Zr12Ir2Te3Se [P-6]
functional: PET-OMat-S (machine-learned potential)
Voigt–Reuss–Hill shear modulus: 41.26 GPa
VRH Young's modulus: 110.0 GPa
maximum phonon frequency at Γ (simulation cell): 226.7 cm^-1
E_mix (ref. Zr₆IrTe₂ and Zr₆IrSe₂, both P6̄2m): 4.248 meV per atom
ν_H: 0.333
polycrystalline longitudinal elastic wave velocity v_l: 4.448 km/s

Zn₂GaNO₂ [Cmc2₁, No. 36]
functional: SevenNet-l3i5 (machine-learned potential)
Voigt–Reuss–Hill shear modulus: 54.71 GPa
VRH Young's modulus: 145.1 GPa
ν_H: 0.326
polycrystalline longitudinal elastic wave velocity v_l: 6.166 km/s
polycrystalline transverse sound velocity: 3.134 km/s
Θ_D (elastic): 453.7 K

BaSn2Te3 [P-3m1]
functional: PET-OMat-S (machine-learned potential)
Voigt–Reuss–Hill shear modulus: 19.57 GPa
VRH Young's modulus: 49.41 GPa
elastic stiffness c11: 58.24 GPa
elastic stiffness c12: 16.46 GPa
elastic stiffness c13: 27.69 GPa
elastic stiffness c33: 52.12 GPa

Sc₃PTe [P2₁/m, No. 11]
functional: PET-MAD-S 1.6 (machine-learned potential)
Voigt–Reuss–Hill shear modulus: 43.84 GPa
VRH Young's modulus: 111.1 GPa
ν_H: 0.267
polycrystalline longitudinal elastic wave velocity v_l: 5.542 km/s
polycrystalline transverse sound velocity: 3.124 km/s
Θ_D (elastic): 371.0 K

Sc₈Ag₃AuHg₂Al₂ [Cm, No. 8]
functional: PET-MAD-S 1.6 (machine-learned potential)
Voigt–Reuss–Hill shear modulus: 38.17 GPa
VRH Young's modulus: 99.17 GPa
maximum phonon frequency at Γ (simulation cell): 280.7 cm^-1
E_mix (ref. Sc₄Ag₂HgAl and Sc₄Au₂HgAl, both R3̄m): -0.955 meV per atom
ν_H: 0.299
polycrystalline longitudinal elastic wave velocity v_l: 4.411 km/s

ordered Bi₂S₀.₅Se₂.₅ [Cm, No. 8]
functional: GFN1-xTB (tight binding)
Voigt–Reuss–Hill shear modulus: 18.71 GPa
VRH Young's modulus: 49.35 GPa
maximum phonon frequency at Γ (simulation cell): 264.6 cm^-1
ν_H: 0.319

Li4ScIn3Te8 [C2/m]
functional: PBEsol
Voigt–Reuss–Hill shear modulus: 15.96 GPa
VRH Young's modulus: 42.44 GPa
maximum phonon frequency at Γ (simulation cell): 279.1 cm^-1
E_mix (ref. LiScTe₂ and LiInTe₂, both Pnnm): 8.147 meV per atom
ν_H: 0.330
polycrystalline longitudinal elastic wave velocity v_l: 3.312 km/s

Ca₄GeTe₃S₂ [P1, No. 1]
functional: PET-OMAD-S (machine-learned potential)
Voigt–Reuss–Hill shear modulus: 26.95 GPa
VRH Young's modulus: 66.65 GPa
maximum phonon frequency at Γ (simulation cell): 239.2 cm^-1
E_mix (ref. Ca₄GeS₅ and Ca₄GeTe₅, both I4): 49.71 meV per atom
ν_H: 0.236
polycrystalline longitudinal elastic wave velocity v_l: 4.344 km/s

Ba₂CuAuAs₂ [C2/m, No. 12]
functional: MACE-MPA-0 (machine-learned potential)
Voigt–Reuss–Hill shear modulus: 31.78 GPa
VRH Young's modulus: 78.43 GPa
maximum phonon frequency at Γ (simulation cell): 157.0 cm^-1
E_mix (ref. BaCuAs and BaAuAs, both P63/mmc): 3.093 meV per atom
ν_H: 0.234
polycrystalline longitudinal elastic wave velocity v_l: 3.609 km/s

WRh₃ [Pmmn, No. 59]
functional: SevenNet-l3i5 (machine-learned potential)
Voigt–Reuss–Hill shear modulus: 68.52 GPa
VRH Young's modulus: 189.0 GPa
ν_H: 0.379
polycrystalline longitudinal elastic wave velocity v_l: 5.006 km/s
polycrystalline transverse sound velocity: 2.208 km/s
Θ_D (elastic): 304.0 K

Sc6TeSe [Amm2]
functional: SevenNet-l3i5 (machine-learned potential)
Voigt–Reuss–Hill shear modulus: 19.73 GPa
VRH Young's modulus: 53.67 GPa
maximum phonon frequency at Γ (simulation cell): 218.1 cm^-1
E_mix (ref. Sc₃Se and Sc₃Te, both Cmcm): 3.099 meV per atom
ν_H: 0.360
polycrystalline longitudinal elastic wave velocity v_l: 4.580 km/s

Li3AlGa2S6 [Cm]
functional: PBEsol
Voigt–Reuss–Hill shear modulus: 14.72 GPa
VRH Young's modulus: 40.95 GPa
maximum phonon frequency at Γ (simulation cell): 468.4 cm^-1
E_mix (ref. LiAlS₂ and LiGaS₂, both R3m): 0.672 meV per atom
ν_H: 0.391
polycrystalline longitudinal elastic wave velocity v_l: 5.249 km/s